DFT results

At the r2SCAN meta-GGA level, Ba2AgZn3In4 (P-4m2) shows a PDOS(E_F) of barium 5d orbitals per eV per atom of Ba of 0.65, a PDOS(E_F) of silver 4d orbitals per eV per atom of Ag of 0.068, a PDOS(E_F) of zinc 3d orbitals per eV per atom of Zn of 0.010, a PDOS(E_F) of indium 5s orbitals per eV per atom of In of 0.056 and a PDOS(E_F) of indium 5p orbitals per eV per atom of In of 0.61.
According to r2SCAN meta-GGA, LiYPt2Ga2 (P-3m1) has a PDOS(E_F) of yttrium 4d orbitals per eV per atom of Y of 0.55, a PDOS(E_F) of platinum 5d orbitals per eV per atom of Pt of 0.24, a PDOS(E_F) of gallium 4s orbitals per eV per atom of Ga of 0.050 and a PDOS(E_F) of gallium 4p orbitals per eV per atom of Ga of 0.53.
At the r2SCAN meta-GGA level, Tm3Ir (Pnma) shows a PDOS(E_F) of thulium 5d orbitals per eV per atom of Tm of 0.74 and a PDOS(E_F) of iridium 5d orbitals per eV per atom of Ir of 0.21.
According to r2SCAN meta-GGA, TiV14Cr (Cmmm) has a PDOS(E_F) of titanium 3d orbitals per eV per atom of Ti of 0.96, a PDOS(E_F) of vanadium 3d orbitals per eV per atom of V of 1.23 and a PDOS(E_F) of chromium 3d orbitals per eV per atom of Cr of 0.76.
At the r2SCAN meta-GGA level, Ni4PdCu (C2/m) shows a PDOS(E_F) of nickel 3d orbitals per eV per atom of Ni of 1.46, a PDOS(E_F) of palladium 4d orbitals per eV per atom of Pd of 0.43 and a PDOS(E_F) of copper 3d orbitals per eV per atom of Cu of 0.29.
According to r²SCAN+rVV10, AgSn2Te4 (R-3m) has a PDOS(E_F) of silver 4d orbitals per eV per atom of Ag of 0.086, a PDOS(E_F) of tin 5s orbitals per eV per atom of Sn of 0.20, a PDOS(E_F) of tin 5p orbitals per eV per atom of Sn of 0.062, a PDOS(E_F) of tellurium 5s orbitals per eV per atom of Te of 0.010 and a PDOS(E_F) of tellurium 5p orbitals per eV per atom of Te of 0.35.
According to r2SCAN meta-GGA, YRhAu2 (I4/mmm) has a PDOS(E_F) of yttrium 4d orbitals per eV per atom of Y of 0.36, a PDOS(E_F) of rhodium 4d orbitals per eV per atom of Rh of 0.29 and a PDOS(E_F) of gold 5d orbitals per eV per atom of Au of 0.030.
According to r2SCAN meta-GGA, Sc2PdGa8 (P4/mmm) has a PDOS(E_F) of scandium 3d orbitals per eV per atom of Sc of 0.44, a PDOS(E_F) of palladium 4d orbitals per eV per atom of Pd of 0.14, a PDOS(E_F) of gallium 4s orbitals per eV per atom of Ga of 0.084 and a PDOS(E_F) of gallium 4p orbitals per eV per atom of Ga of 0.19.
According to r2SCAN meta-GGA, Mg7Pt2Au2 (Imm2) has a PDOS(E_F) of platinum 5d orbitals per eV per atom of Pt of 0.12 and a PDOS(E_F) of gold 5d orbitals per eV per atom of Au of 0.036.
According to r2SCAN meta-GGA, Sc2RhPt3Si4 (P-4m2) has a PDOS(E_F) of scandium 3d orbitals per eV per atom of Sc of 0.78, a PDOS(E_F) of rhodium 4d orbitals per eV per atom of Rh of 0.36, a PDOS(E_F) of platinum 5d orbitals per eV per atom of Pt of 0.17 and a PDOS(E_F) of silicon 3p orbitals per eV per atom of Si of 0.25.
According to r²SCAN+rVV10, Y6AuTe3S2 (C2/m) has a PDOS(E_F) of yttrium 4d orbitals per eV per atom of Y of 0.60, a PDOS(E_F) of gold 5d orbitals per eV per atom of Au of 0.074, a PDOS(E_F) of tellurium 5s orbitals per eV per atom of Te of 0.006, a PDOS(E_F) of tellurium 5p orbitals per eV per atom of Te of 0.096 and a PDOS(E_F) of sulfur 3p orbitals per eV per atom of S of 0.046.
At the r2SCAN meta-GGA level, Ag2AuBi (Cmcm) shows a PDOS(E_F) of silver 4d orbitals per eV per atom of Ag of 0.038, a PDOS(E_F) of gold 5d orbitals per eV per atom of Au of 0.062, a PDOS(E_F) of bismuth 6s orbitals per eV per atom of Bi of 0.027 and a PDOS(E_F) of bismuth 6p orbitals per eV per atom of Bi of 0.50.